Calculations on BHBr2* → BHBr* + Br* on Mo(110) with r2SCAN+rVV10//rev-vdW-DF2 (remark: the same calculation in rev-vdW-DF2 missed its lab check; the saddle is mainly another motion than the bond's breaking) yield an activation energy from the adsorbed reactant of 0.01 eV and a transition-state energy referenced to the vapour-phase reactant of -3.03 eV.
With r2SCAN+rVV10//rev-vdW-DF2, we obtain for the reaction Rh(acac)(cod)* → Rh(cyclo[CH2CH2CHCHCH2CHCHCH])(acac)* + H* on Rh(111) precovered with 1.3 acac per nm² (1.57 nm² cell, acac: acetylacetonate, cod: 1,5-cyclooctadiene) (remark: the same calculation in rev-vdW-DF2 missed its lab check on clean surfaces' barriers; the slab's lower magnetic state isn't used) an activation energy from the adsorbed reactant of 0.76 eV and an E_TS(covered) − E_TS(clean), both relative to the gas phase of 0.38 eV.